DFT results

When Na2InAl (F-43m) (on the lattice of Na2InGa) is calculated with GGA-PBEsol, the bulk modulus K is 31 GPa.